Computed values

| Crystal | Symmetry | Theory | Remark | ω_max(Γ) [1/cm] |
|---|---|---|---|---|
| Ba2ZnAu | P3m1, no. 156 | MACE-MPA-0 (machine-learned potential) | without LO-TO splitting | 119 |